Computed values

FeNaS₂ (P4₁2₁2, #92)
functional: PBEsol
magnetic moment: 0.00 μB/atom

InAlO3 (R3c), -1% biaxial strain in the (0001) plane
functional: LDA
volume per atom: 9.8 Å³/atom